[r2SCAN+rVV10] clean monoclinic HfO₂(001) surface, etch step *HfBr + HBr(g) → *HfBr-Br + H (on 1 O) (HBr splitting its H-Br bond; once the site has reacted with 1 HBr), 1.06 nm² surface cell (remark: the surface is metastable, as it has a lower form): d_Hf-Br (new bond, product) = 2.93 Å